Calculated properties

Task: estimate the ωB97M-V/SMD//B3LYP-D4 result for the first intermediate in the aqueous oxidation of the Ga-P bond of GaCl2(H2O)-PH2 (a cluster model of GaP) by H2O2 (3 further explicit waters, etchant at 1 mol/L, multistep oxidation; at this point: with the bond whole and no new group other than water on the metal).
Answer: Ga-P Wiberg bond order (bond to the leaving group) 0.48, intrinsic atomic orbital charge on the central Ga 0.91 e and intrinsic atomic orbital charge on the leaving P 0.24 e

Task: estimate the ωB97M-V/SMD//B3LYP-D4 result for intermediate 1 in the scission of the Ga-P bond of GaP (cluster model Ga(OH)2(H2O)-PH2) by HF in an aqueous medium (4 further explicit waters, etchant at 1 mol/L, a path on which the metal first binds the new group; at this point: with the bond whole and no new group other than water on the metal).
Answer: Ga-P Wiberg bond order (bond to the leaving group) 0.40 and intrinsic atomic orbital charge on the leaving P 0.21 e